CHGNet 0.3.0 (machine-learned potential) gives PbSrTi2O6 (space group P4/mmm) (+4.5% shear strain between [110] and [001]) a strain-induced change in total energy of 4.662 meV per atom and a shearing stress of 3.129 GPa. DFT-PBEsol predicts that hexagonal Li3P (+2% biaxial strain in the (0001) plane) has a strain-induced change in total energy of 4.191 meV per atom and a mean in-plane stress (negative in compression) of 2.235 GPa. DFT-PBEsol predicts that Pb2ZrSnO6 (space group Cm) (+2.4% biaxial strain in the (001) plane, other dimensions held) has a strain-induced change in total energy of 14.42 meV per atom and a mean in-plane stress (negative in compression) of 6.696 GPa. DFT-PBEsol gives Pd3Pb2S2 (space group R-3m) (+1% uniaxial strain along [11-20]) a strain-induced change in total energy of 0.256 meV per atom and a uniaxial tensile stress (negative in compression) of 0.457 GPa. SevenNet-0+D3(BJ) (machine-learned potential) predicts that ScB7N8 (space group Cm) (+3% uniaxial strain along [010]) has a strain-induced change in total energy of 14.09 meV per atom and a uniaxial tensile stress (negative in compression) of 16.03 GPa. GFN1-xTB (tight binding) predicts that ordered In0.25Ga0.5Al0.25P (space group Pm) (+2% uniaxial strain along [001]) has a strain-induced change in total energy of 2.717 meV per atom and a uniaxial tensile stress (negative in compression) of 1.933 GPa. Tersoff (force field) predicts that ordered Ge0.375Si0.625 (space group Cmm2) (-0.8% uniaxial strain along [010]) has a strain-induced change in total energy of 0.582 meV per atom and a uniaxial tensile stress (negative in compression) of -1.112 GPa. SevenNet-l3i5 (machine-learned potential) gives monoclinic ZrO2 (space group P21/c) (+2.4% uniaxial strain along [100]) a strain-induced change in total energy of 4.250 meV per atom and a uniaxial tensile stress (negative in compression) of 4.795 GPa.